Computed values

formula & case & method & remark & net Sc GPC at 400 °C [atoms/nm²] \\
\hline
thermal ALD sequence ScI₃ → SiCl₄ → H₂ for ScSi on ScSi(010) with mixed Sc/Si termination, axes c < a < b & doses: 10 Pa for 2 s then 100 Pa for 10 s then 100 Pa for 10 s, with 5 s purges & a mean-field microkinetic model on optB88-vdW//rev-vdW-DF2 (worse than guessing on published processes) & this model missed its lab check; the model has no silicide that is richer in Si; saturation is unsure, as dense layers rebuild the surface; no growth of ScSi; that may be false, as this functional puts deposition too far uphill & 0.00 \\